DFT results

## Pd2Mn4Ge3 (Amm2)
r2SCAN results
total magnetic moment per atom: 0.93 Bohr magnetons per atom

## HoGa3 (Pm-3m), (221) surface
r2SCAN results
surface energy γ: 0.94 J/m^2

## Ti8Rb3Cs2O18 (Pm)
r2SCAN results
theoretical density: 4.41 g/cm3
formation energy with respect to competing phases: 38 meV/atom
energy of cohesion: 5.96 eV/atom
electronic density of states at the Fermi level N(EF): 0.18 per eV per atom

## Si5C5H2 (P3m1), gap: HSE06, wavelength: 589, thickness: 500
r²SCAN with independent particles and HSE06's gap, where absorption reaches 1 per μm results
remark: by direct transitions alone, 2.49 eV above the indirect gap
optical absorption edge taken at α = 1 μm⁻¹: 5.35 eV

## NaO2 (Cmce)
r2SCAN results
elongation of the Wulff shape: 1.22
equilibrium morphology flatness: 1.13
relative area of the most exposed facet family in the Wulff construction: 39 %
surface energy weighted by Wulff facet area fractions: 0.23 J/m^2
E_f of a 5 nm nanoparticle: -0.827 eV/atom
ECS sphericity: 0.81

## Ca4KP2Br3 (R-3m)
HSE06 results
theoretical direct gap Eg^dir: 2.47 eV

## La8PdTa6TeO32 (P1)
r²SCANh results
volume: 13.6 A^3/atom

## Ta12Au2N11 (P6_3/mmc)
r2SCAN results
ΔEf: -1.17 eV/atom

## IrGa15Bi8O36 (P2)
r²SCANh results
theoretical band gap: 2.29 eV

## Al2HgSiAs4 (I2_12_12_1)
r²SCAN+rVV10 results
ΔEf: -0.30 eV/atom

## Pt2MgSi (P6_3/mmc), (11-22) face
r2SCAN results
surface energy γ: 1.50 J/m^2

## SnZr3N (Cmcm)
r2SCAN results
ΔEf: -1.14 eV/atom

## Hf7ScN10 (P1)
r2SCAN results
total magnetic moment per atom: 0.00 Bohr magnetons per atom

## SnZr9Te17 (P3m1)
r2SCAN results
total magnetic moment per atom: 0.00 Bohr magnetons per atom

## Li15CuAl16O32 (P2)
r2SCAN results
self-trapped hole (STH) level above Ev: 2.19 eV
EST(h⁺): 1.13 eV

## B4AsP3 (Pmn2_1)
HSE06 results
volume: 12.0 A^3/atom

## RuAsSe (P2_1/c)
r2SCAN results
ΔEf: -0.48 eV/atom

## BiPt2Nd2Pr3 (Fmm2), H_i center
r2SCAN results
remark: 4f moments left out
binding energy of a single interstitial H atom: 1.01 eV
lattice volume expansion due to a single hydrogen interstitial: 3.9 Å³
change in total magnetic moment of the cell on adding one H atom: 0.00 Bohr magnetons

## Re3Pt4 (P63/m), (41-50) surface
r2SCAN results
work function Φ: 4.74 eV

## Ti7Si3N9 (P3m1)
r2SCAN results
volume: 10.4 A^3/atom

## Na2Ti4O9 (P21/m)
r²SCAN+rVV10 results
volume: 12.5 A^3/atom

## Sn2InTe2Br (P2_1/m), (001) face
r²SCAN+rVV10 results
surface energy γ: 0.26 J/m^2

## Cd4Rb3CsCl12 (Im-3)
r²SCAN+rVV10 results
hydrogenic donor ionization energy ED: 63.08 meV
effective donor Bohr radius aD: 11.4 Å
static dielectric constant for point-charge screening: 11.3

## TlYTeSe (P21/m)
r²SCAN+rVV10 results
total magnetic moment per atom: 0.00 Bohr magnetons per atom

## NbZnLi5N4 (Pmmn)
HSE06 results
theoretical direct gap Eg^dir: 4.01 eV

## BeSi4O9 (P4_2)
a search for surface states (r²SCAN) results
remark: may differ on a face or cut of like energy; a learned potential puts a cut that couldn't be used 0.79 J/m² lower
theoretical intrusion of empty surface bands into the bulk gap: 0.14 eV
theoretical extension of filled surface states into the gap from the valence band edge: 3.29 eV
theoretical energy range of the band gap covered by surface states: 3.43 eV

## Al3Co5 (Cmmm)
r2SCAN results
theoretical density: 6.83 g/cm3
formation energy with respect to competing phases: 26 meV/atom
energy of cohesion: 4.68 eV/atom
electronic density of states at the Fermi level N(EF): 0.21 per eV per atom

## La3Mg3HfNbO12 (Ia-3)
r2SCAN results
theoretical density: 5.84 g/cm3
formation energy with respect to competing phases: 21 meV/atom
energy of cohesion: 6.62 eV/atom

## Pb2SrS3 (Immm)
r²SCAN+rVV10 results
volume: 26.6 A^3/atom

## PaAlBr8 (P1)
r2SCAN results
theoretical density: 4.10 g/cm3
energy of cohesion: 3.53 eV/atom

## GeMo2Te4Cl2 (P-3m1)
rev-vdW-DF2 results
ΔEf: -0.44 eV/atom

## CdZnS2 (Cmmm)
HSE06 results
theoretical direct gap Eg^dir: 2.72 eV
theoretical band-gap energy (incl. SOC): 2.71 eV